Crystal	Symmetry	System	Functional	Density of states within about 0.2 eV of the Fermi level [states/eV per atom]
Au1 Co2 Sc4	R3̄m	-	MS-B86bl	0.494
TlSe-type In₀.₅Ga₀.₅Se(100) surface	-	8.1 Å thin film	r2SCAN+D3(BJ)-ATM	0.112